{"formula": "hexagonal La₂O₃(0001) hydroxylated to 10.0 OH groups/nm²", "case": "surface O atom (bonded to H and La, and to Ta of the adsorbate; donating an H bond to O; 0.3 Å above the adsorbate-free surface's top heavy atom) beside the adsorbed product of the step O-Ta(NMe2)4* + H2O → O-Ta(NMe2)3(OH)* + HNMe2 (earlier: Ta(NMe2)5 binds at O-H and loses NMe2 as HNMe2), coverage 0.83 per nm²", "xc": "r2SCAN ΔSCF on r2SCAN+rVV10 geometries", "remark": "its lab check passed, but had no case like this; one of several forms of this termination; the surface is metastable, as it has a lower form; the substrate's O line converged slowly; the product may have lower forms; a little less sure, as it converged slowly", "O 1s BE shift from the substrate signal [eV]": 2.23, "ΔBE_final(O 1s) vs. substrate peak [eV]": 1.13}
{"formula": "monoclinic ZrO2", "sg": "P21/c", "case": "Ti on Zr's site next to interstitial F, charge -1, atom: O with 3 Zr at 2.10 to 2.20 Å and 1 Ti at 2.56 Å, 2.6 Å from the defect", "xc": "PBEsol ΔSCF on r2SCAN geometries", "remark": "such values missed their lab check", "O 1s core-level shift relative to the same site in the perfect crystal [eV]": -0.49, "O 1s core-level shift with respect to the site-averaged pristine bulk value [eV]": -0.27}